{"compound": "loss of one O atom from adsorbed MoO3 to the Mo(321) surface, leaving MoO2* and O*", "method": "r2SCAN+rVV10//rev-vdW-DF2", "remark": "this method puts whole depositions too far uphill", "ΔE of reaction with adsorbates at infinite separation [eV]": -1.06}
{"compound": "the reaction CH2CHCHCH2* + O* → CH2CHCCH2* + OH* on Ru(10-15)", "method": "RPBE//rev-vdW-DF2", "remark": "not checked against measurements", "ΔE of reaction with adsorbates at infinite separation [eV]": 0.88}